Simulation summary

WC predicts that a (010)-oriented surface of NbRuP in Pnma, no. 62 (3.7 Å slab) has a mean density of states in a window of roughly ±0.2 eV centred on E_F of 0.952 states/eV per atom.
r2SCAN gives a (100)-oriented surface of PtPd₈Zn₂ in C2/m, no. 12 (13.4 Å slab) a mean density of states in a window of roughly ±0.2 eV centred on E_F of 1.096 states/eV per atom.
PBEsol gives the (010) surface of HfZr3N2 in Amm2 (7.6 Å film) a mean density of states in a window of roughly ±0.2 eV centred on E_F of 0.743 states/eV per atom.
HISS gives a (100)-oriented surface of Sc₅Bi₄Se in I4/mmm, no. 139 (8.3 Å slab) a mean density of states in a window of roughly ±0.2 eV centred on E_F of 0.317 states/eV per atom.
PBEsol gives a (101̄0)-oriented surface of Sc₃RhAl₃Sn₂ in P6̄2m, no. 189 (6.0 Å slab) a mean density of states in a window of roughly ±0.2 eV centred on E_F of 0.684 states/eV per atom.
r2SCAN gives Mn4CuAl5 in P4/mmm a mean density of states in a window of roughly ±0.2 eV centred on E_F of 0.445 states/eV per atom, a spin polarization P close to the Fermi level of -29.03 %, a G_VRH of 80.71 GPa, a VRH-averaged elastic modulus E of 195.3 GPa, an elastic stiffness coefficient c11 of 257.4 GPa and an elastic stiffness coefficient c12 of 25.69 GPa.
r2SCAN predicts that a thin (101̄0)-oriented layer of MgPd₃Cu₂ (thickness ≈ 7 Å, indexed as {211} in the underlying cubic cell, Ag substituted for the outermost Cu) has a mean density of states in a window of roughly ±0.2 eV centred on E_F of 0.272 states/eV per atom.
HSE06 gives a (101̄0)-oriented surface of PdPtGe in P6₃mc, no. 186 (7.1 Å slab) a mean density of states in a window of roughly ±0.2 eV centred on E_F of 0.381 states/eV per atom.
PBEsol gives Sc₃RuRh₂Ga₃ in P6̄2m, no. 189 a mean density of states in a window of roughly ±0.2 eV centred on E_F of 0.743 states/eV per atom.
TM gives a (100)-oriented surface of SrMgHfPt₂ in I4̄m2, no. 119 (8.7 Å slab) a mean density of states in a window of roughly ±0.2 eV centred on E_F of 0.749 states/eV per atom.
v2-sregTM gives TaCoAl₂ in P4/mmm, no. 123 a mean density of states in a window of roughly ±0.2 eV centred on E_F of 0.450 states/eV per atom and a ⟨v_F⟩ of 3.333 10⁵ m/s.
LDA predicts that the (110) surface of Y2CuGa in Fm-3m (12.3 Å film) (remark: doubtful) has a mean density of states in a window of roughly ±0.2 eV centred on E_F of 0.759 states/eV per atom.
r2SCAN gives a (110)-oriented surface of RhNi₄ in I4/mmm, no. 139 (7.2 Å slab) a mean density of states in a window of roughly ±0.2 eV centred on E_F of 1.160 states/eV per atom, a spin polarization P close to the Fermi level of -69.09 % and a largest local spin magnetic moment μ_spin of 1.081 Bohr magnetons.
PBEsol gives the (100) surface of SrPd2Sb2 in P4/nmm (13.9 Å film) a mean density of states in a window of roughly ±0.2 eV centred on E_F of 0.466 states/eV per atom.
HSE06 predicts that the (11-20) surface of Ti4AuInC2 in P-6m2 (6.1 Å film) has a mean density of states in a window of roughly ±0.2 eV centred on E_F of 0.402 states/eV per atom.
HSEsol gives a (100)-oriented surface of GaSb in I4̄m2, no. 119 (13.6 Å slab) a mean density of states in a window of roughly ±0.2 eV centred on E_F of 0.338 states/eV per atom.
r2SCAN+SOC gives a (100)-oriented surface of Ti₃SnC in P4/mbm, no. 127 (8.9 Å slab) a mean density of states in a window of roughly ±0.2 eV centred on E_F of 0.867 states/eV per atom.
PBEsol predicts that a thin (0001)-oriented layer of CaY₃ (film thickness ca. 11 Å, {0001} surface in the underlying hexagonal setting, Mg substitution at the outermost Ca positions) has a mean density of states in a window of roughly ±0.2 eV centred on E_F of 2.419 states/eV per atom.
HSE06 predicts that a (0001)-oriented surface of CoAl₃ in P6₃/mmc, no. 194 (7.5 Å slab) has a mean density of states in a window of roughly ±0.2 eV centred on E_F of 0.447 states/eV per atom.
rev-vdW-DF2 gives the (110) surface of Ti2MoAl in P4/mmm (11.4 Å film) a mean density of states in a window of roughly ±0.2 eV centred on E_F of 1.037 states/eV per atom.
PBEsol gives a (110)-oriented surface of Ta₂MnRu in P4/mmm, no. 123 (8.7 Å slab) a mean density of states in a window of roughly ±0.2 eV centred on E_F of 0.683 states/eV per atom and a largest local spin magnetic moment μ_spin of 0.000 Bohr magnetons.
r2SCAN predicts that a (0001)-oriented surface of PtPd₃Bi₈ in R3̄, no. 148 (7.8 Å slab) (remark: doubtful) has a mean density of states in a window of roughly ±0.2 eV centred on E_F of 0.412 states/eV per atom.
r2SCAN gives the (11-20) surface of NiCu4Al2 in R3m (6.6 Å film) a mean density of states in a window of roughly ±0.2 eV centred on E_F of 0.434 states/eV per atom.
HSE06 gives a (101)-oriented surface of Sc₄ZrAg in P4/mmm, no. 123 (9.3 Å slab) a mean density of states in a window of roughly ±0.2 eV centred on E_F of 0.713 states/eV per atom.
r2SCAN+SOC gives the (110) surface of HfNb2Mo in P4/mmm (4.6 Å film) a mean density of states in a window of roughly ±0.2 eV centred on E_F of 1.218 states/eV per atom.
PBEsol gives a (110)-oriented surface of Zr₂MnCu in P4/mmm, no. 123 (6.8 Å slab) a mean density of states in a window of roughly ±0.2 eV centred on E_F of 0.978 states/eV per atom.
MS0 predicts that the (100) surface of Si2C in I-4m2 (9.7 Å film) has a mean density of states in a window of roughly ±0.2 eV centred on E_F of 0.126 states/eV per atom.
r2SCAN predicts that a (111)-oriented surface of cubic TiAl₃ (4.6 Å slab) has a mean density of states in a window of roughly ±0.2 eV centred on E_F of 0.631 states/eV per atom.
HSE06 predicts that a thin (101)-oriented layer of Mg₃Zr₄ (thickness ≈ 9 Å, indexed as {771} in the underlying cubic cell, Li substituted for the outermost Mg) has a mean density of states in a window of roughly ±0.2 eV centred on E_F of 0.702 states/eV per atom.
r2SCAN gives the (010) surface of V3W3Mo2 in Immm (8.7 Å film) a mean density of states in a window of roughly ±0.2 eV centred on E_F of 0.699 states/eV per atom.
PBEsol predicts that a thin (100)-oriented layer of Ca₂Pd₂Cu (≈7-Å-thick layer with the outermost Ca substituted by Mg, indices in the ordered crystal's lattice basis) has a mean density of states in a window of roughly ±0.2 eV centred on E_F of 0.445 states/eV per atom.
PBEsol gives the (110) surface of Mn3Fe3Ni4 in P4/mmm (5.2 Å film) a mean density of states in a window of roughly ±0.2 eV centred on E_F of 1.012 states/eV per atom, a spin polarization P close to the Fermi level of -21.28 % and a largest local spin magnetic moment μ_spin of 3.762 Bohr magnetons.